Simulation summary

According to r2SCAN+rVV10, TiWSe2Te2 (space group P-6m2) (lattice fixed to that of NbWSe2Te2) has a near-Fermi-level density of states (DOS, window half-width ≈ 0.2 eV) of 0.311 states/eV per atom.
At the r2SCAN+D3(BJ)-ATM level, Sr2RuH6 (space group Fm-3m) (ε_biax = +1% in the (001) plane) shows an E(ε) − E(0) of 0.924 meV atom⁻¹ and an average in-plane normal stress (+ tensile, − compressive) of 1.219 GPa.
At the HSE06 level, Zr6PtBiSb (space group P-6) shows a longitudinal wave speed cL in a polycrystal of 4.897 km/s, a polycrystalline shear wave velocity of 2.762 km/s and a Debye temperature from elastic constants of 325.7 K.
At the rigid-ion Morse (force field) level, Ba4SiGeO8 (space group Pmn21) shows an ω_max(Γ) of the simulation cell of 903.0 cm-1.